A pair made of a carbon substitutional on boron and a nitrogen antisite on the boron site in hexagonal BN (at the measured lattice, charge 0, spin 1/2, about C1 symmetry, nucleus: N with 2 N at 1.40 to 1.41 Å, part of the defect and with the most spin) was studied in DD-PBE0 on HSE06 geometries, where its ¹⁴N Fermi contact hyperfine constant equals 43.0 MHz, its ¹⁴N dipolar HFCC A_dip (A∥ = A_iso + 2A_dip) equals 41.1 MHz, its e²Qq/h (¹⁴N) equals 4.51 MHz and its atomic spin population (Voronoi partitioning) equals 0.674 electrons.
A pair made of a boron substitutional on aluminum and an aluminum monovacancy in wurtzite AlN (charge -1, spin 1, about C1 symmetry, nucleus: N with 1 B at 1.59 Å and 2 Al at 1.94 to 1.95 Å, with the most spin) was studied in DFT-HSE06, where its ¹⁴N Fermi contact hyperfine constant equals 15.3 MHz, its ¹⁴N dipolar HFCC A_dip (A∥ = A_iso + 2A_dip) equals 19.1 MHz, its e²Qq/h (¹⁴N) equals 4.55 MHz, its electric field gradient asymmetry parameter equals 0.48, its atomic spin population (Voronoi partitioning) equals 0.814 electrons and its local s-channel spin population (PAW-sphere projection) equals 0.021 electrons.
A pair made of a scandium substitutional on gallium and a nitrogen monovacancy in hexagonal GaN (charge -1, spin 1, about Cs symmetry, nucleus: N with 4 Ga at 1.94 to 1.99 Å, 4.33 Å from the atom with the most spin, mean of 2 alike) was studied in r²SCAN on HSE06 geometries (remark: the ground state is unsure; in a test radical the isotropic part was over 25% off the all-electron value), where its ¹⁴N Fermi contact hyperfine constant equals 8.21 MHz and its ¹⁴N dipolar HFCC A_dip (A∥ = A_iso + 2A_dip) equals 0.91 MHz.